Simulation summary

## Sn3Hf2O10 (Cmmm)
hybrid DFT (HSE06) results
calculated least direct gap: 3.35 eV
calculated band gap with spin-orbit coupling: 3.35 eV
density: 7.89 g/cm³
energy above competing phases: 16 meV/atom

## HfMgSi2Te6 (R3)
hybrid DFT (HSE06) results
calculated least direct gap: 1.99 eV

## Ca2MgIrO6 (P21/c)
hybrid DFT (HSE06) results
calculated least direct gap: 1.84 eV

## ordered Mg0.75Cd0.25S (P-43m)
r2SCANh results
calculated least direct gap: 3.90 eV
calculated band gap with spin-orbit coupling: 3.87 eV
density: 2.80 g/cm³
energy above competing phases: 25 meV/atom

## ordered In0.25Al0.75Sb (Pmn21)
hybrid DFT (HSE06) results
calculated least direct gap: 1.41 eV
calculated band gap with spin-orbit coupling: 1.18 eV

## HgV2O6 (C2/m)
hybrid DFT (HSE06) results
calculated least direct gap: 3.47 eV
calculated band gap with spin-orbit coupling: 3.32 eV

## Pt3Th3Sb4 (I-43d)
hybrid DFT (HSE06) results
calculated least direct gap: 1.43 eV
calculated band gap with spin-orbit coupling: 1.27 eV

## CuGa3P2S2 (P-4m2)
hybrid DFT (HSE06) results
calculated least direct gap: 1.88 eV